DFT results

trigonal GeSi$_{2}$ (#156), -1% uniaxial strain along [0001] by GFN1-xTB (tight binding) -> harmonic average of the effective mass of holes over crystal directions 0.270 m_0, strain-induced change in total energy 0.929 meV/atom, σ (uniaxial, tension positive) -1.313 GPa
BaSrO2 (R-3m), -4.5% biaxial strain in the (0001) plane by r2SCAN -> harmonic average of the effective mass of holes over crystal directions 1.171 m_0, strain-induced change in total energy 39.54 meV/atom, average in-plane stress (tensile positive) -7.741 GPa
Al5InAsSb5 (Cm) by r2SCAN -> harmonic average of the effective mass of holes over crystal directions 0.188 m_0
SrBaHfTiO6 (P4/mmm) by PBEsol (remark: doubtful) -> harmonic average of the effective mass of holes over crystal directions 1.368 m_0
CdSiO3 (C2/m) by vdW-DF (remark: doubtful) -> harmonic average of the effective mass of holes over crystal directions 2.282 m_0
rhombohedral Mg$_{5}$S$_{4}$Se (#160) by PBE+D3 -> harmonic average of the effective mass of holes over crystal directions 0.673 m_0
monoclinic KNaH$_{4}$N$_{2}$ (#6), at 4.5 GPa by PBE (remark: doubtful) -> harmonic average of the effective mass of holes over crystal directions 1.117 m_0
rhombohedral YAlN$_{2}$ (#166), on the lattice of YScN2 by WC -> harmonic average of the effective mass of holes over crystal directions 0.416 m_0
orthorhombic cadmium titanium oxide (CdTiO$_{3}$) (#74), on the lattice of ZnTiO3 by PBEsol+U -> harmonic average of the effective mass of holes over crystal directions 1.634 m_0
matlockite-type BaFI (#129) by PW91 (remark: doubtful) -> harmonic average of the effective mass of holes over crystal directions 1.008 m_0
Cd3ZnSe4 (P3m1), +4.5% shear strain between [11-20] and [1-100] by PBE -> harmonic average of the effective mass of holes over crystal directions 0.174 m_0, strain-induced change in total energy 2.705 meV/atom, shear stress component 0.683 GPa
hexagonal Sr$_{3}$GaPO$_{7}$ (#186), on the lattice of Ba3GaPO7 by PBE (remark: doubtful) -> harmonic average of the effective mass of holes over crystal directions 2.810 m_0